HfSnSe₂Te₂ (P3̄m1) / rVV10 / DOS within ~0.4 eV of EF 0.233 states/eV per atom
Mg2Sn2GeO8 (C2/m), (100) surface, 15.0 Å film / rev-vdW-DF2 / IP 6.4 eV
Sc5ZrP6 (C2/m), (010) surface, 11.1 Å film / BEEF-vdW / computed band gap 0.0 eV
(001) CaIrGaAl surface (C2/m), slab thickness = 14.2 Å / OFR2 / computed band gap 0.0 eV
Sr₂CaAu₂ (P4/mbm), scandium-for-calcium substitution, 1 in every 6 substituted / SevenNet-0 (machine-learned potential) / substitution energy E_sub 0.5 eV
TiMo5IrAg (Pmm2) / r²SCAN+SOC / DOS within ~0.4 eV of EF 0.925 states/eV per atom
V₂W₃C₂N₃ (P3m1), sulfur-for-nitrogen substitution (next to 6 W), 1 in every 12 substituted / HSE / substitution energy E_sub 3.3 eV
Ti5Zn2Al (I4/mmm), (100) surface, 9.9 Å film / HSE / workfunction 3.9 eV
In₄Ga (P1̄) / OFR2 (remark: doubtful: it includes the strain energy of another functional's geometry) / heat of formation 0.0 eV/atom
ZrTi₄Pt₃Si₈ (Pm), cobalt-for-platinum substitution (site 2 of 3), 1 in every 6 substituted / SG4 / DOS within ~0.4 eV of EF 0.599 states/eV per atom
LiTaCoGa (F4̄3m) / MACE-MPA-0 (machine-learned potential) / polycrystalline longitudinal sound velocity 5.439 km/s / aggregate shear-wave velocity VS 3.032 km/s / θD from elastic constants 428.2 K
(110) Ti₂Fe surface (I4/mmm), slab thickness = 12.5 Å / HSE12 / workfunction 4.2 eV
CsHSe, (100) film, ≈10-Å-thick layer with the outermost Cs substituted by Tl, indices in the ordered crystal's lattice basis / GGA-PBEsol / CBM depth below vacuum 2.7 eV
Sn₃Ge₂ (Cm), neutral missing tin atom (site 1 of 6), supercell of 30 atoms / r²SCAN / DOS within ~0.4 eV of EF 0.236 states/eV per atom
Mg₃Y₃PdAuCu (P3), neutral yttrium interstitial, 27-atom host supercell, chemical potentials taken from the elemental phases / HSE (remark: doubtful: it includes the strain energy of another functional's geometry) / E_form 3.0 eV
InGa₂Al₃P₆ (C2) / DFT-LDA / me* 0.36 m_e
GeO (germanous oxide) (Imm2), sheet, 2 ML / HSE / CBM depth below vacuum 2.8 eV
(010) GaAl₂As₂Sb surface (Imm2), slab thickness = 12.4 Å / DFT-LDA / computed band gap 0.7 eV
Nb₂Mo₃ (R3̄m), neutral missing niobium atom, supercell of 35 atoms / r²SCAN / DOS within ~0.4 eV of EF 0.660 states/eV per atom
TeAsI (P2₁/m), sheet, 4 ML / HISS+SOC / computed min. direct gap 1.403 eV
YMn₃Al₃GaO₁₂ (R3̄) / GGA-PBEsol (remark: not the ground state) / mh* (harmonic average over directions) 2.458 m_e / shear modulus (VRH average) 125.8 GPa / Hill-averaged Young's modulus 317.3 GPa / highest phonon frequency at q = 0 for the cell used in the calculation 677.4 cm-1 / largest on-site spin moment 3.333 Bohr magnetons / mixing enthalpy with respect to Im3̄ YMn₃Al₄O₁₂ and Im3̄ YMn₃Ga₄O₁₂ 2.885 meV per atom
chalcopyrite silver selenogallate, aluminum-for-gallium substitution, 1 in every 10 substituted / HSE (remark: doubtful: it includes the strain energy of another functional's geometry) / substitution energy E_sub -0.8 eV
GaAl₂P₃ (Cmc2₁) / SCAN / computed band gap 2.1 eV
Sc3CoIn3Ge2 (P-62m), (10-10) surface, 6.1 Å film / DFT-LDA / workfunction 4.0 eV